Rh (Fm$\bar{3}$m), gold replacing rhodium at the 60-degree (1/2)⟨110⟩ dislocation, Burgers vector 1/2⟨110⟩, line along ⟨110⟩, glide plane (111), one defect per 8.0 Å of line
functional: PBEsol
shortest interatomic distance to Au in the bulk crystal: 2.71 Å
q_Löwdin(Au), bulk: 0.51 e

LaScO$_3$ perovskite, (111) film at -2% biaxial strain, space group P21/c
functional: PBEsol
remark: not checked against measurements
strain energy referenced to the fully relaxed, stress-free cell: 39.7 meV per formula unit
mean in-plane stress σ$_∥$ (tension positive): -5.6 GPa

LuGa$_3$ (Pm$\bar{3}$m)
functional: PBEsol
remark: not checked against measurements
ρ₀ × λ, isotropic constant electron mean free path: 9.08 ×10⁻¹⁶ Ω m²

gaseous Ru(C12H17O)(C5Me5) (C12H17O has SMILES C=C(C)C=C1C=C([O-])CC(C)(C)C1), from the crystal with space group P21/c, 4 formula units per primitive cell
functional: rev-vdW-DF2
dipole moment μ: 5.28 D
d$_{avg}$(Ru–C): 2.204 Å